First-principles data

## HfSeTe, isolated sheet, +2.4% biaxial strain in its plane
r2SCAN results
energy relative to the unstrained cell: 11.20 meV/atom
mean in-plane stress, positive in tension: 1.713 N/m

## Ba3ZrTi2O9 (P4mm), +1% biaxial strain in the (001) plane
rigid-ion Morse (force field) results
remark: doubtful
energy relative to the unstrained cell: 2.417 meV/atom
mean in-plane stress, positive in tension: 2.801 GPa

## ZnTe (zinc telluride) (F-43m), +1.5% biaxial strain in the (110) plane, other dimensions held
WC results
energy relative to the unstrained cell: 4.594 meV/atom
mean in-plane stress, positive in tension: 1.605 GPa

## TiSe2O6 (P21/c), +1.6% biaxial strain in the (001) plane
MACE-MPA-0 (machine-learned potential) results
energy relative to the unstrained cell: 1.591 meV/atom
mean in-plane stress, positive in tension: 1.028 GPa

## tetragonal pentatantalum trisilicide, +0.5% biaxial strain in the (110) plane
PET-MAD-S 1.6 (machine-learned potential) results
energy relative to the unstrained cell: 0.894 meV/atom
mean in-plane stress, positive in tension: 1.877 GPa

## ordered Mg0.25Cd0.25Zn0.5S (P3m1), +3% uniaxial strain along [0001], other dimensions held
PBEsol results
energy relative to the unstrained cell: 7.023 meV/atom
uniaxial stress, positive in tension: 3.469 GPa

## Pb2SiSe4 (P21/c), +0.75% biaxial strain in the (001) plane
PBEsol results
energy relative to the unstrained cell: 0.185 meV/atom
mean in-plane stress, positive in tension: 0.164 GPa

## vacancy-ordered double perovskite cesium tin(IV) iodide, +2% uniaxial strain along [001]
PBE+D3(BJ) results
energy relative to the unstrained cell: 0.342 meV/atom
uniaxial stress, positive in tension: 0.161 GPa

## Ba2BiSbS6 (C2/m), +4.5% uniaxial strain along [100], other dimensions held
PBE results
energy relative to the unstrained cell: 12.63 meV/atom
uniaxial stress, positive in tension: 3.172 GPa

## Ni4B3 (C2/c), -3% biaxial strain in the (100) plane
PET-OMAD-S (machine-learned potential) results
energy relative to the unstrained cell: 18.69 meV/atom
mean in-plane stress, positive in tension: -12.64 GPa

## Sn3PbSe2Te2 (I4/mmm), +3% biaxial strain in the (001) plane
MACE-MPA-0 (machine-learned potential) results
energy relative to the unstrained cell: 16.64 meV/atom
mean in-plane stress, positive in tension: 2.667 GPa

## Co2Pt3PdNi2 (Pmm2), -1% biaxial strain in the (100) plane
EAM (force field) results
energy relative to the unstrained cell: 1.409 meV/atom
mean in-plane stress, positive in tension: -1.806 GPa